First-principles data

According to rev-vdW-DF2//r2SCAN+rVV10, the reaction Ru(tmm)(CO)3 → Ru(tmm)(CO)2* + CO (Ru(tmm)(CO)3 = tricarbonyl(trimethylenemethane)ruthenium) at a full inhibitor layer of acetylacetone (enol) (bound by Hacac + OH* → C5H7O2* + H2O; 2.8 per nm²) on OH-terminated wz-CoO(0001), 5.7 bridge-bonded OH per nm², a model for cobalt's native oxide (1.40 nm² cell) (remark: not checked against measurements; a higher saddle may lie on the way; this method nearly closes the oxide's gap) has a transition-state energy (relative to the separated reactants) of 2.25 eV, an activation barrier (from the adsorbed state) of 2.76 eV and a shift of the transition-state energy by the inhibitor (inhibited less uninhibited surface, each at its best site) of 1.34 eV. According to ωB97M(2)//PBE0-D3(BJ), the gas-phase reaction Ru(cymene)(tmm) → Ru(tmm) + cymene (cymene: p-cymene, tmm: trimethylenemethane) (remark: not checked against measurements; far from the other functionals) has a reaction enthalpy at 298 K of 357.7 kJ/mol. According to GGA-PBEsol, Mo self-diffusion along the Σ9 (221)[1-10] symmetric tilt grain boundary in bcc Mo (remark: the same calculation in r2SCAN missed its lab check) has a migration barrier of the Mo vacancy (along [1-10]) of 0.06 eV, a migration barrier of the Mo vacancy (along [11-4]) of 1.56 eV, a migration barrier of the Mo self-interstitial (along [1-10]) of 0.72 eV and a migration barrier of the Mo self-interstitial (along [11-4]) of 1.54 eV. At the RPBE//rev-vdW-DF2 level, Al(CH<sub>3</sub>)<sub>2</sub>(ads) + Ti(CH<sub>3</sub>)Cl<sub>3</sub>(ads) → Al(CH<sub>3</sub>)<sub>2</sub>Cl(ads) + Ti(CH<sub>3</sub>)Cl<sub>2</sub>(ads) on Al-terminated γ-TiAl(110) (remark: this method puts whole depositions too far uphill; may include the slab's own magnetism) shows a reaction energy (each species adsorbed separately) of 0.00 eV. According to HSE06 on r2SCAN geometries, Si (Fd-3m) with Te on 0.781% of the Si sites (3.9×10²⁰ cm⁻³) (periodic array of neutral dopants, at the undoped r2SCAN lattice, no spin-orbit coupling) (remark: not checked against measurements) has a number of free electrons per dopant of 2 and a calculated band gap of the undoped host of 1.143 eV. According to ωB97M-V//ωB97X-D3(BJ), the gas-phase dissociation Hf(MeCp) → Hf + MeCp (remark: not checked against measurements; an atom's spin-orbit lowering may be too small) has a bond dissociation energy at 0 K of 4.14 eV. At the HSE06 on r2SCAN+rVV10 geometries level, polar o-ZrO<sub>2</sub> with 12.5% of the cations replaced by La and 3.12% of the O sites left vacant as compensation ((001) film at +2% biaxial strain, one quasi-random Zr28La4O62 cell) (remark: not checked against measurements; the polar phase is strongly distorted) shows a calculated band gap (counting any defect levels) of 5.2 eV. At the CCSD(T)//PBE0-D3(BJ) level, the gas-phase reaction AlF3(NCMe) → AlF3 + MeCN (NCMe: acetonitrile) shows a bond dissociation enthalpy at 298 K of 127.5 kJ/mol. At the DLPNO-CCSD(T)/CBS//B3LYP-D4 plus ωB97M-V/SMD solvation level, the solution-phase reaction H<sub>2</sub>O + GeH<sub>2</sub>(OH)(SiH<sub>3</sub>) → H<sub>2</sub> + GeH(OH)<sub>2</sub>(SiH<sub>3</sub>) (solvent: water) (undissociated molecules at 1 mol/L in pure water, no explicit solvent) (remark: checked against only a few measurements) shows a Gibbs energy of reaction at 25 °C of -15.1 kJ/mol. At the r2SCAN-D4//ωB97X-D3(BJ) level, gaseous ZnEt2(SMe2) (name: (dimethyl sulfide)diethylzinc) (remark: not checked against measurements; more diffuse functions might bind the anion more; the ion is at best metastable; a dipole-bound anion wouldn't show in this basis) shows an adiabatic electron affinity (the anion is in loosely held pieces) of -0.41 eV. At the r²SCAN level, a Zn atom (bonded to 4 O; 2.52 Å from the defect) at interstitial H (charge -1; as a hydroxyl; nearest metals Zn at 2.5 Å, In at 2.6 Å, In at 2.6 Å, In at 3.0 Å and In at 3.3 Å) in a-InGaZnO (In:Ga:Zn = 10:1:1) (remark: such values missed their lab check; a learned potential made the glass; it may ionize in a larger cell; metals trap two of the electrons, and in HSE06 such forms are almost never as stable as charge +1) shows a quadrupole coupling C_Q of ⁶⁷Zn of 35.4 MHz and a field-gradient asymmetry η of 0.77. According to HSE, a regular As-As bond with added F near the interface of Al2O3 on As-terminated In0.5Ga0.5As(001) (1.2 Å into the In0.5Ga0.5As from interface 1, the upper As-terminated (001) face of In0.5Ga0.5As against Al2O3) (remark: one site in one model; the passivant doesn't stay bonded at the defect) has a net spin moment (charge state 0) of 1 μB, a length of the F atom's shortest bond, to Al (charge state 0) of 1.812 Å, an intrinsic atomic orbital (IAO) charge of the F atom (charge state 0) of -0.51 e and a largest Hirshfeld spin of one atom, on As (charge state 0) of 0.63 μB.